Formula & Space group & System & Method & Remark & Result \\
\hline
SrSiO$_{3}$ & #221 & barium on the strontium site (BaSr), 1-in-8 replacement & optB88-vdW & - & theoretical largest eigenvalue gap in the neighborhood of the Fermi level 2.892 eV; theoretical energy gap between occupied and unoccupied states 2.892 eV \\
Ta2Sn2S7Se & P3m1 & - & LDA & - & electronic density of states near the Fermi level (within about 0.4 eV) 0.307 states/eV per atom \\
MoNb$_{7}$ & #139 & - & r2SCAN+D3(BJ)-ATM & - & electronic density of states near the Fermi level (within about 0.2 eV) 1.239 states/eV per atom \\
Zn$_{2}$Co$_{3}$Nb$_{2}$(10$\bar{1}$1) slab & #166 & 10.7 Å slab & r2SCAN+rVV10 & - & theoretical bandgap energy 0.00 eV \\
RbCsH$_{2}$Br$_{2}$Cl$_{2}$ & #5 & - & HSE06 & - & volume per atom 32.3 Å^3/atom \\
ordered Ba$_{0.8}$Sr$_{0.2}$Zn(110) slab & #123 & 5.6 Å slab & HSE12s & doubtful: it includes the strain energy of another functional's geometry & surface energy σ 0.43 J/m2 \\
SnAg$_{2}$RaS$_{4}$(010) slab & #23 & 14.5 Å slab & SCAN+rVV10 & - & E$_{vac}$ − E$_{CBM}$ 4.22 eV \\
Pb5CdS6 & C2/m & (010) surface, 6.2 Å film & PBEsol & doubtful & work function 4.33 eV \\